crystal	case	method	remark	ΔBE(O 1s) relative to the O mean in the defect-free film [eV]
amorphous InGaZnO4	O atom (neighbours Zn at 1.93 Å (which has 4 O), Zn at 1.97 Å (4 O), Zn at 2.10 Å (4 O), In at 2.10 Å (5 O); 2.32 Å from the defect) at an O vacancy holding one H (charge -1; as H on metal; the missing O was bonded to 1 Ga and 3 Zn; nearest metals Zn at 1.8 Å, Zn at 1.9 Å, Zn at 2.0 Å, Ga at 3.0 Å and In at 3.3 Å)	r2SCAN ΔSCF	not checked against measurements; a learned potential made the glass; it may ionize in a larger cell; metals trap two of the electrons, and in HSE06 such forms are almost never as stable as charge +1; without the cell's charged background, about 0.2 eV higher per unit of positive charge	-0.79